Calculated properties

triclinic AlCd$_{3}$CuTe$_{5}$ (space group P1) was studied in r2SCAN+rVV10, where its heat of formation equals -0.46 eV atom⁻¹. Within r²SCAN, trigonal Ta$_{4}$C$_{3}$SCl (space group P3m1) (remark: the magnetic order is undecided) is found to have a maximum magnetic moment on an individual atom of 0.13 μB, a J$_{s}$ of 0.02 T, a magnitude of the spin polarization at the Fermi level of 8 % and a magnetic energy difference ΔE = E$_{other}$ − E$_{FM}$ (lowest-energy other order) of 0.6 meV per magnetic atom.